DFT results

| formula | space group | system | functional | remark | result |
|---|---|---|---|---|---|
| β-manganese pyrovanadate | C2/m, #12 | biaxially strained by -1.6% in the (001) plane | PBEsol+DMFT | - | largest local d moment surviving at long times in the paramagnet 4.807 Bohr magnetons; maximum equal-time d-shell moment 4.827 Bohr magnetons |
| B2 Ba1 Ir2 | I4/mmm, #139 | - | vdW-DF-cx | - | average volume per atom 17.3 Å³/atom |
| O9 V4 | Pnma, #62 | - | HISS | - | largest single-site spin moment (m_max) 0.825 Bohr magnetons |
| Pt2 Se6 Zr1 | C2/m, #12 | biaxially strained by -2.4% in the (001) plane | TM | doubtful | hole effective mass (harmonic mean over directions) 0.284 m0 |
| Hf1 Se4 Sn1 | P-1, #2 | P-1 ordering, 67% unlike pairs | rVV10 | - | theoretical E_g 0.00 eV |
| LiLa2TaO6 | P21/c | - | MACE-MPA-0 (machine-learned potential) | - | average volume per atom 13.3 Å³/atom |
| Lu3 Ru2 Zn4 | C2/m, #12 | - | r2SCAN+SOC | - | D(E) averaged from about 0.2 eV below to about 0.2 eV above E_F 0.445 states/eV per atom |
| PAt3 | R-3 | - | vdW-DF2 | doubtful: it relaxed to a cell whose proportions differ from the given one's by over 8% | formation enthalpy -0.21 eV/atom |